Calculated properties

TaPt3Se8 [C2/m] by DFT-LDA → density of states within about 0.4 eV of the Fermi level 0.318 states/eV per atom
BaV4O6 [P4/mmm], on the lattice of BaNb4O6 by r²SCAN (remark: doubtful) → density of states within about 0.4 eV of the Fermi level 0.449 states/eV per atom, spin polarisation near the Fermi level 36.25 %, largest spin moment on one atom 1.651 μB
calcium rhodium arsenide CaRhAs [P213, No. 198], external pressure of 2 GPa by vdW-DF-cx → density of states within about 0.4 eV of the Fermi level 0.342 states/eV per atom
Ta4V2FeCo intermetallic [P4/mmm, No. 123] by r²SCAN → density of states within about 0.4 eV of the Fermi level 0.792 states/eV per atom, spin polarisation near the Fermi level 19.08 %, largest spin moment on one atom 1.365 μB